Computed values

crystal; space group; system; theory; ionisation energy [eV]
Ca5Si2N6 (11-1); C2/m, no. 12; terminated by Ca (out of CaN), with N (out of CaN) and Si beneath, from the bulk band edges; HSE; 3.33
Bi6GeSe10 (0001); R-3m, no. 166; Se-terminated, with Bi, Se, Bi, Se, Se, Bi, Se and Ge beneath, from the bulk band edges; HSE; 5.80
α-Na2UO4 (110); -; Na-terminated, with O beneath, from the bulk band edges; r²SCAN; 5.00
Sr2GeO4 (001); P21/c, no. 14; SrO-terminated, with O beneath, from the bulk band edges; HSE; 5.45
Ruddlesden-Popper Ba2SnO4; I4/mmm; (001) surface, ending in O over Ba, from the bulk band edges; r²SCAN; 4.03
Mg3SeS2 (010); Immm, no. 71; Mg3SeS2-terminated, with Mg3SeS2 beneath, from the bulk band edges; r²SCAN; 5.31
CaAlO(BO3); Ccc2, no. 37; (110) face, Ca-terminated, with O and B beneath, from the bulk band edges; r²SCAN; 5.87
CoAl2O4 spinel (110); -; terminated by half a layer of Al, with O beneath, from the bulk band edges; r2SCAN+U; 6.25
Ag2Mg2SeO6 (13-1); C2/m, no. 12; O-terminated, with 2 O beneath, from the bulk band edges; r²SCAN; 5.80
In7GaP8; F-43m; (110) surface, ending in In3GaP4 over P, from the bulk band edges; r2SCAN+rVV10; 5.45
GaAlSe3 (010); Cc, no. 9; terminated by half a layer of Ga2Se2, with AlSe2 beneath, from the bulk band edges; HSE; 6.68
NaNbO2F2 (001); P21/c, no. 14; O-terminated, with NaF beneath, from the bulk band edges; HSE; 8.97
C8H4ClN2OTl (012); P21/c, no. 14; H-terminated, with 2 H (out of TlH2), Tl (out of TlH2) and C beneath, from the bulk band edges; HSE; 5.73
La2CoMnO6; R-3; (11-20) surface, ending in O over O and O, from the bulk band edges; r2SCAN+U; 5.70
CoSnF6 (0001); R-3, no. 148; terminated by half a layer of Co, with 3 F beneath, from the bulk band edges; r2SCAN+U; 8.99
La3VO6 (221); Cmc21, no. 36; O-terminated, with O and O beneath, from the bulk band edges; r2SCAN+U; 3.21